Calculated properties

HISS gives an O vacancy with added 2 H near the interface of amorphous SiO2 on amorphous InGaZnO4 (model 2) (0.5 angstroms inside the SiO2 (amorphous) from interface 2) (remark: one site in one model; shallow levels aren't counted; the passivant doesn't stay bonded at the defect; includes a wider rearrangement of the stack) a stable charge with the Fermi level at the VBM of amorphous InGaZnO4 of 4 e and a stable charge with the Fermi level at the CBM of amorphous InGaZnO4 of 2 e.

r2SCAN predicts that interstitial O near the interface of amorphous Al2O3 on amorphous InGaZnO4 (2.3 Å into the amorphous Al2O3 from interface 1, bonded to 1 Al + 1 In + 1 O at charge +1, bonded to 2 Al + 1 In at charge -2) (remark: one site in one model; shallow levels aren't counted; includes a wider rearrangement of the stack; the defect moves or rebonds away from this site) has a stable charge with the Fermi level at the VBM of amorphous InGaZnO4 of 1 e and a stable charge with the Fermi level at the CBM of amorphous InGaZnO4 of -2 e.